Task: estimate the ωB97M-V//r²SCAN+rVV10 result for the reaction O-GaEt2* + O3 → O-GaEt(CH2CH2-OOOH)* (oxidant's insertion; following O-H* + GaEt3 → O-GaEt2* + C2H6; the grafted Ga is bonded to one O and one OH of the surface) on hydroxylated α-cristobalite SiO2(101) with 4.9 single silanols per nm² (1.63 nm² cell) (remark: not checked against measurements).
Answer: E_rxn (product vs. separated reactants) -2.46 eV and ΔE_rxn from the separated reactants to the product, at the most favourable site found -2.70 eV

Task: estimate the optB88-vdW//rev-vdW-DF2 result for the reaction HCHO* → CH2* + O* on Rh(111) precovered with 11.9 F per nm² (1.01 nm² cell) (remark: not checked against measurements).
Answer: reaction energy E_rxn, non-interacting separate adsorbates 1.20 eV

Task: estimate the ωB97M-V//r²SCAN+rVV10 result for the reaction O-H* + O-AlMe2* → (O)2AlMe* + CH4 (later ligand exchange; following O-H* + AlMe3 → O-AlMe2* + CH4; the grafted Al is bonded to one O and one OH of the surface) on amorphous Ta2O5 with an areal OH density of 4.7 groups/nm² (1.27 nm² cell) (remark: not checked against measurements; one patch of a glass that a learned potential made).
Answer: reaction energy with products at infinite separation -0.02 eV, reaction energy including product desorption, at the best site found -0.77 eV, reaction energy to the adsorbed products, before desorption -0.28 eV and product desorption energy 0.25 eV

Q: What does RPBE//rev-vdW-DF2 give for SiH3CH3* dissociation into CH3* + SiH3* on the silicon-terminated (210) surface of HfSi (b < c < a setting) (remark: not checked against measurements)?
A: The reaction energy E_rxn, non-interacting separate adsorbates is 0.77 eV.

Task: estimate the r²SCAN+rVV10//rev-vdW-DF2 result for the reaction CH3CH* → CH3* + CH* on Si/Ti-terminated Ti5Si3(0001) (remark: not checked against measurements; run without spin, with rev-vdW-DF2's change with spin added; the program warned about an electronic state).
Answer: reaction energy E_rxn, non-interacting separate adsorbates -0.98 eV

Task: estimate the rev-vdW-DF2//r²SCAN+rVV10 result for the etch step *Ni + *Cl → NiCl(g) (the Ni is an adatom, and takes Cl from the terrace) on Ni(111) with 1.2×10¹⁴ Cl/cm² on its terrace (0.83 nm² cell) (remark: not checked against measurements).
Answer: reaction energy to the adsorbed products, before desorption 0.08 eV and reaction energy with the product kept adsorbed in its lowest-energy geometry found -0.06 eV

Task: estimate the r²SCAN+rVV10//rev-vdW-DF2 result for Al(N(CH3)2)2* + CuCl* → Al(N(CH3)2)2Cl* + Cu* on η2-CuAl(001) (axis convention b < c < a), Al/Cu termination (remark: this method puts whole depositions too far uphill).
Answer: reaction energy E_rxn, non-interacting separate adsorbates 0.28 eV

Q: What does optB88-vdW//rev-vdW-DF2 give for the reaction ZrCp2Cl2* → Zr(cyclo[CCHCHCHCH])CpCl2* + H* on Al-terminated D023-ZrAl3(110) (remark: this method puts whole depositions too far uphill)?
A: The reaction energy E_rxn, non-interacting separate adsorbates is -0.25 eV.

Q: What does rev-vdW-DF2 give for the reaction Ni(PF3)* → Ni* + PF3* on Ni-terminated δ-Ni2Si(100) (axes b < a < c) precovered with 8.6 SiCl per nm² (1.05 nm² cell) (remark: this method puts whole depositions too far uphill; the layer rearranges into a higher form than its reference, and a lower one may exist; the layer rearranges into a lower form than its reference; the layer has a lower arrangement that the search missed)?
A: The reaction energy E_rxn, non-interacting separate adsorbates is -0.37 eV.

Q: What does optB88-vdW//rev-vdW-DF2 give for the reaction H2O2* → 2 OH* on Ir(111) precovered with 1.9 hfac per nm² (1.61 nm² cell, hfac: hexafluoroacetylacetonate) (remark: not checked against measurements; an adsorbed state may be short-lived; the layer rearranges into a higher form than its reference, and a lower one may exist)?
A: The reaction energy E_rxn, non-interacting separate adsorbates is -2.25 eV.

Q: What does RPBE//rev-vdW-DF2 give for the reaction C2H2* → 2 CH* on Ru/Si-terminated CsCl-type RuSi(110) precovered with 14.4 Si per nm² (0.97 nm² cell) (remark: not checked against measurements; the surface itself rearranges; an adsorbed state may be short-lived)?
A: The reaction energy E_rxn, non-interacting separate adsorbates is -1.03 eV.

Task: estimate the rev-vdW-DF2//r²SCAN+rVV10 result for the reaction GeCl3* + H* → GeCl2* + HCl(g) (elimination from an adsorbed fragment; the group's Cl leaves with the other site's H) at two bonded surface atoms (Ge-GeCl3 and Ge-H) on otherwise H-passivated Ge(110) surface (1.36 nm² cell) (remark: not checked against measurements).
Answer: reaction energy with products at infinite separation 1.63 eV, reaction energy to the adsorbed products, before desorption 1.43 eV and product desorption energy 0.20 eV